- Li4C2S5O (P1, triclinic): DFT (PBE) (remark: doubtful: it includes the strain energy of another functional's geometry) ΔH_mix relative to Li2CO3 (C2/c) and Li2CS3 (C2/c) 12.51 meV per atom